Computed values

Formula & System & Functional & Remark & Result \\
\hline
gaseous BCl2(acac) & acac: acetylacetonato & PBE0-D3(BJ) & - & permanent electric dipole moment 7.62 D; HOMO level -7.71 eV; calculated energy difference between the LUMO and the HOMO 5.11 eV; ZPE 318.3 kJ mol⁻¹; standard molar entropy at 298 K 426 J/(mol K); harmonic ν̃ of the most intense IR band 1610 1/cm \\
gaseous SiF(NCO) & name: fluoro(isocyanato)silicon & ωB97M-V without VV10//ωB97X-D3(BJ) & - & net dipole moment 1.11 D \\
gaseous triplet Ru(SiH3)2Cl2(CO)2 & - & ωB97X-D3(BJ) & a species has a lower, rearranged form; a species is a high-lying triplet, not what would really form & net dipole moment 0.00 D \\
gaseous MoO2(SiH2Br)Br & - & ωB97X-D3(BJ) & a species has a lower, rearranged form & net dipole moment 1.56 D \\
gaseous Ge(OH)4 & - & PBE0-D3(BJ) & - & permanent electric dipole moment 0.02 D; HOMO level -9.30 eV; calculated energy difference between the LUMO and the HOMO 8.38 eV; ZPE 145.9 kJ mol⁻¹; standard molar entropy at 298 K 354 J/(mol K); harmonic ν̃ of the most intense IR band 3900 1/cm \\
gaseous Hf(C11H19O4)2(OtBu)2 (C11H19O4 has SMILES CC(C)(C)OC(=O)C=C([O-])OC(C)(C)C) & from the crystal with space group P-1, 4 formula units per primitive cell, hypothetical packing copied from the Zr analogue, an ordered model of a disordered crystal & rev-vdW-DF2 & - & permanent electric dipole moment (μ) 0.56 D; mean Hf-O bond length 2.072 Å \\
gaseous La(OH)2 & name: dihydroxolanthanum & ωB97M-V without VV10//ωB97X-D3(BJ) & - & net dipole moment 0.18 D \\
gaseous PMe2(SMe) & name: (methanethiolato)dimethylphosphine & ωB97M-V without VV10//ωB97X-D3(BJ) & - & net dipole moment 0.67 D \\